Computed values

wurtzite aluminum nitride, Be_Al–Ca_Al center, charge -1, spin 1/2, about C1 symmetry, nucleus: Ca with 5 N at 2.18 to 2.92 Å, part of the defect, 2.21 Å from the atom with the most spin
functional: DFT-HSE06
remark: the isotropic part lacks core polarization
isotropic hyperfine coupling constant a_iso of ⁴³Ca: -25.5 MHz
anisotropic ⁴³Ca hyperfine constant b (A∥ = a + 2b): -7.75 MHz